Simulation summary

Q: What does r2SCAN meta-GGA give for a neutral C vacancy (next to 1 B) in monoclinic BC3Nb6 [C2] (30-atom supercell)?
A: The N(E) within ~0.4 eV of E_F is 0.380 states/eV per atom.

Task: estimate the r2SCAN meta-GGA result for trigonal Ge3Si7Sn2 [P3m1] (remark: doubtful).
Answer: N(E) within ~0.4 eV of E_F 0.071 states/eV per atom

Q: What does r2SCAN meta-GGA give for a neutral Si vacancy (site 6 of 14) in GeSi14C [P3m1] (48-atom cell)?
A: The N(E) within ~0.4 eV of E_F is 0.130 states/eV per atom.

Task: estimate the DFT-LDA result for Cl substituting for Se (site 6 of 6) in SnPt3S2Se6 [P3m1] (16.7% Cl) (remark: doubtful).
Answer: N(E) within ~0.4 eV of E_F 0.328 states/eV per atom

Task: estimate the DFT-LDA result for orthorhombic Ag2AuLi [Fmmm].
Answer: N(E) within ~0.4 eV of E_F 0.263 states/eV per atom and alloy formation enthalpy from the I4/mmm parent compounds LiAg3 and LiAu3 -32.11 meV per atom

Task: estimate the SCAN result for substitutional Al on the Mg site in hexagonal MgTlY [P-62m] (11.1% Al-doped) (remark: doubtful).
Answer: N(E) within ~0.4 eV of E_F 0.328 states/eV per atom

Q: What does MS2 give for substitutional As on the P site (next to 3 Ru and 6 Zr) in hexagonal PRuZr (11.1% As-doped)?
A: The N(E) within ~0.4 eV of E_F is 0.488 states/eV per atom.

Q: What does LDA+U give for orthorhombic CaCu2O3 [Pmmn]?
A: The N(E) within ~0.4 eV of E_F is 0.262 states/eV per atom.

Task: estimate the DFT (PBE) result for a neutral N interstitial in rhombohedral CNZr3 [R3c] (30-atom supercell).
Answer: N(E) within ~0.4 eV of E_F 0.511 states/eV per atom

Task: estimate the DFT (PBEsol) result for trigonal CNbV [P3m1].
Answer: N(E) within ~0.4 eV of E_F 0.620 states/eV per atom

Task: estimate the DFT (PBEsol) result for a neutral O interstitial in NaAlSi [P4/nmm] (24-atom cell).
Answer: N(E) within ~0.4 eV of E_F 0.167 states/eV per atom

Task: estimate the DFT (PBE) result for a neutral In vacancy in tetragonal InLaPt4 [I-4m2] (biaxially strained by +1% in the (001) plane, cell of 24 atoms).
Answer: N(E) within ~0.4 eV of E_F 0.429 states/eV per atom

Task: estimate the PBE+D4 result for tetragonal AsGa3P2 [P4mm].
Answer: N(E) within ~0.4 eV of E_F 0.358 states/eV per atom

Task: estimate the DFT-LDA result for rhombohedral Ge2SiTe2Zn [R3m].
Answer: N(E) within ~0.4 eV of E_F 0.242 states/eV per atom

Task: estimate the DFT (PBEsol) result for substitutional N on the O site (next to 2 Ir and 1 Ti) in orthorhombic IrO4Ti [Cmmm] (substitution level 1/16).
Answer: N(E) within ~0.4 eV of E_F 0.361 states/eV per atom

Task: estimate the PBE+D3(BJ) result for As substituting for Se (site 4 of 4) in TaSSe [P3m1] (25% As).
Answer: N(E) within ~0.4 eV of E_F 0.734 states/eV per atom